First-principles data

Crystal	Case	Functional	Remark	Energy relative to the polar Pca21 phase [meV per formula unit]
monoclinic (P21/c) HfO2 with Ta on 6.25% of cation sites and N on 3.12% of anion sites	zero external stress, random alloy modelled by one Hf30Ta2O62N2 SQS	HSE06 on r2SCAN+rVV10 geometries	not checked against measurements	-78.2